| Compound | System | Functional | Remark | Gibbs energy of the reactant complex relative to the separated reactants (25 °C) [kJ/mol] | Gibbs energy of the first transition state relative to the separated reactants (Si-F forms, 25 °C) [kJ/mol] | Gibbs energy of the first intermediate relative to the separated reactants (adduct, 25 °C) [kJ/mol] | Gibbs energy of the second transition state relative to the separated reactants (H transfer, 25 °C) [kJ/mol] | Gibbs energy of the second intermediate relative to the separated reactants (adduct, 25 °C) [kJ/mol] | Gibbs energy of the product complex relative to the separated reactants (25 °C) [kJ/mol] |
|---|---|---|---|---|---|---|---|---|---|
| rupture of the Si–O linkage of Si(OH)F2-OSiH3 (a molecular model of SiO2) on attack by HF together with CH3COOH in water | extra explicit H2O: 3, etchant: 1 mol/L, preassociated, mechanism: associative | ωB97M-V/C-PCM//B3LYP-D4 | this method missed its lab check | 21.5 | 50.6 | 11.4 | 43.1 | 36.3 | 40.7 |